With r²SCAN ΔSCF, we obtain for Se on Si's site next to Sn on Si's site in diamond cubic Si (space group Fd-3m) (charge +2, atom: Se with 3 Si at 2.48 Å and 1 Sn at 2.74 Å, part of the defect) (remark: such values missed their lab check, which had only other elements; one k-point can split like atoms by about 0.3 eV; less sure, as charge may have moved towards the hole) a Se 3d core-level shift with respect to Se_Si in the 0 charge state of 1.18 eV and a core-hole screening contribution to the Se 3d binding-energy shift with respect to substitutional Se_Si with charge 0 of 0.14 eV.